Computed values

zinc oxide by PBE0@PBE -> calculated electronic band gap 3.19 eV [lab value: band gap 3.2 eV (300 K)]
ordered In0.5Ga0.5P (100) surface (Pmn2_1), 6.0 Å thick film by LDA -> ionization energy 5.71 eV
SnSi5Ge3C3 (Pm) by PBE (remark: doubtful: it includes the strain energy of another functional's geometry) -> enthalpy of mixing ΔH_mix from the Pm end members SnSi5Ge6 and SnSi5C6 273.3 meV atom⁻¹
magnesium oxide, slab cut parallel to the (0001) plane, approximately 11 Å thick, with Ni on the outermost Mg sites by LDA -> net magnetization 0.36 μB/atom
Pt2Si (I4/mmm), (100) surface, 3.9 Å film by PBEsol -> E_vac − E_F 5.42 eV [lab value: Pt2Si (I4/mmm): work function 5.6 eV]
Sn2GeSe6 (P-3m1), Nb replacing Sn, 1/8 substitution by PET-OMat-S (machine-learned potential) (remark: doubtful: it includes the strain energy of another functional's geometry) -> substitution energy -1.05 eV
CoFe (010) surface (P2_1/m), 5.9 Å thick film by PBEsol -> mean nearest-neighbour (NN) spacing 2.385 angstrom, vertical distance between the film's topmost and bottommost nuclei 3.981 angstrom, minimum interatomic distance 2.363 angstrom
FeNiB2 (010) surface (Amm2), 8.4 Å thick film by PBE (remark: doubtful: it includes the strain energy of another functional's geometry) -> surface formation energy 2.84 J/m2